Calculated properties

| compound | symmetry | system | functional | remark | result | lab value |
|---|---|---|---|---|---|---|
| MgZnO2 | Pmc21 | +2% uniaxial strain along [100] | PBEsol | - | static k value 8 | - |
| ZnHgF₄ | I4₁/amd, tetragonal | - | PBE | - | conduction-band effective mass 0.32 m_e | - |
| PbBaN₂C₂S₂Cl₂ | Pm, monoclinic | uniaxial [010] strain of -0.8% | PBEsol | - | conduction-band effective mass 0.81 m_e | - |
| ReNbS₄ | P6̄m2, hexagonal | - | PBE | - | N(E) within ~0.2 eV of EF 0.753 states/eV per atom | - |
| Cu3Au-type InLa₃ | Pm3̄m, cubic | - | PBE+D3(BJ) | - | bulk modulus 42 GPa | - |
| NiAg | P3m1, trigonal | - | LDA | - | N(E) within ~0.2 eV of EF 1.177 states/eV per atom; mean Fermi speed 2.391 10⁵ m/s; spin polarization ratio near the Fermi energy -65.76 %; maximum spin magnetic moment on a single atom 0.531 Bohr magnetons | - |
| hcp Cd | P63/mmc | at 6 GPa | r2SCAN | without LO-TO splitting | highest Γ-point phonon frequency 127 cm-1 | - |
| Co | Fm-3m | - | r2SCAN | - | Debye temperature derived from elastic moduli 513.0 K | Debye temperature 410 K (cubic) |
| WHfN₂ | P6̄m2, hexagonal | - | LDA | doubtful: it includes the strain energy of another functional's geometry | ΔEf -1.5 eV per atom | - |
| Zr₃Hf₂S₁₀ | - | 2D sheet, under an in-plane biaxial strain of +2.4% | PBE | - | lowest Γ-point phonon frequency excluding acoustic modes (imaginary reported as negative) 28.67 cm-1 | - |
| AuAlAsI | R3m | - | PBEsol+D3(BJ) | without LO-TO splitting | highest Γ-point phonon frequency 390 cm-1 | - |
| Y3ScSi6N8O6 | Cm | +1% uniaxial strain along [100] | PBEsol | - | distance from Y to its farthest first-shell neighbor 2.909 angstrom; average Poisson strain -0.224 % | - |
| MoW₂O₉ | P4/mmm, tetragonal | - | PBE | - | ΔEf -2.1 eV per atom | - |
| GaGe₂SbTe₅ | P3m1, trigonal | biaxial ε∥ = +0.75%, (0001) plane | rVV10 | doubtful | N(E) within ~0.2 eV of EF 0.307 states/eV per atom | - |
| Ni₂FeDy₂B₆ | Cmmm, orthorhombic | - | PBE | 4f levels left out | computed band gap on the k-point mesh, which may exceed the true gap (0 if below 0.1 eV) 0.00 eV | - |
| B₃N₂As | P3m1, trigonal | - | LDA | - | N(E) within ~0.2 eV of EF 0.101 states/eV per atom | - |
| MoZr₂HfO₈ | Pmm2, orthorhombic | - | PBEsol | - | atomic volume 11 Å³/atom | - |
| PbB₂GeO₆ | R3̄, rhombohedral | - | HSE06@PBE | - | computed minimum direct energy gap 5.760 eV | - |
| Pb5S3Se2 | R-3m | +1.5% biaxial strain in the (0001) plane | PBEsol | doubtful: the gap is so narrow that the bands may be crossed or inverted | computed minimum direct energy gap 0.203 eV | - |
| SnInCuAu₂ | P3m1, trigonal | biaxial ε∥ = -4.5%, (112̄0) plane | r2SCAN | - | N(E) within ~0.2 eV of EF 0.289 states/eV per atom; total energy per atom referenced to zero strain 23.30 meV per atom; average in-plane stress (tensile positive) -4.286 GPa | - |
| Pt₆GeSi₂ | P6̄, hexagonal | biaxial ε∥ = -1.5%, (0001) plane | r2SCAN | - | N(E) within ~0.2 eV of EF 0.196 states/eV per atom; total energy per atom referenced to zero strain 4.719 meV per atom; average in-plane stress (tensile positive) -3.620 GPa | - |
| GeSi₂N₄ | R3m, rhombohedral | under 8 GPa pressure | GFN1-xTB (tight binding) | - | conduction-band effective mass 0.64 m_e | - |
| Ti₅ZrN₆ | C2/m, monoclinic | - | MS2 | - | N(E) within ~0.4 eV of EF 0.400 states/eV per atom | - |
| TaHfC₂ | P2/m, monoclinic | P2/m ordering | PET-MAD-S 1.6 (machine-learned potential) | - | ΔEf -1.0 eV per atom | - |